First-principles data

When BeTe2Zn(110) in I-42d (10.3 Å slab) is calculated with GGA-PBEsol, the EA is 3.6 eV.

We ran r²SCAN on Al2AsGaSb2(100) in I-4m2 (6.4 Å slab) and found that its EA is 4.8 eV.

When CdSe2Zn(11-20) in R3m (4.1 Å slab) is calculated with HSE, the EA is 3.4 eV.

We ran DFT-LDA on a sheet of Br6GePb2 in P-31m (layer count 1) and found that its EA is 4.6 eV.

When AsIn5NP3(11-20) in R3m (6.1 Å slab) is calculated with TM, the EA is 4.3 eV.

When AuRb3Sn4(100) in Pmmn (10.6 Å slab) is calculated with r²SCAN, the EA is 2.9 eV.

When the (110) surface of SrWO4 in Cmc21 (3.7 Å film) is calculated with r²SCAN, the EA is 1.4 eV.

We ran HSEsol on the (100) surface of Sr3AsSb in Pmmn (4.7 Å film) and found that its EA is 2.5 eV.

When the (100) surface of Cu2SiS3 in Imm2 (10.9 Å film) is calculated with MS0, the EA is 4.3 eV.

We ran GGA-PBEsol on BaCu2Sb2Se6(010) in P-1 (6.8 Å slab) and found that its EA is 4.7 eV.

When BaO5PdTb2(101) in P4/mbm (4.3 Å slab) is calculated with GGA-PBEsol, the EA is 3.3 eV.

We ran r2SCAN+D4 on HgIn4Se3(110) in Pmn21 (12.0 Å slab) and found that its EA is 3.9 eV.